Simulation summary

We ran r2SCAN on HfTiInC (P6̄m2) and found that its formation enthalpy is -0.78 eV/atom.